ordered Sn$_{0.25}$Ge$_{0.75}$ in R3m, (11-20) facet, slab thickness 4.2 Å, H-passivated
functional: GGA-PBEsol
excess energy per unit surface area vs. the bulk and free H$_{2}$ molecules: 0.350 J m⁻²

BaIrRhSi2 in I-4m2, neutral Rh vacancy, 25-atom cell
functional: r²SCAN
density of states within about 0.4 eV of the Fermi energy: 0.287 states/eV per atom

Ca$_{2}$SnO$_{4}$ in Pbam, (100) facet, 8.6 Å thick film
functional: HSE12s
calculated energy gap: 3.14 eV
observed: bulk Ca2SnO4 (Pbam): band gap = 5.05 eV

Si2GeO6 in Ima2
functional: rigid-ion Morse (force field)
volume: 13.0 Å³/atom

V2Ir3Al in P4/mmm
functional: GGA-PBEsol
remark: without LO-TO splitting
highest optical phonon frequency at Γ: 365 1/cm

ScMnGe in I4/mmm
functional: LDA
remark: doubtful: it includes the strain energy of another functional's geometry
ΔH$_{f}$: -0.54 eV atom⁻¹

Rh$_{3}$Sn in Pm-3m, substitutional In on the Sn site, 1 out of 8
functional: HSE
ΔE$_{sub}$: 0.57 eV

CuC$_{2}$NH$_{2}$Br in P-1
functional: HSE06+D3
calculated lowest direct bandgap: 2.473 eV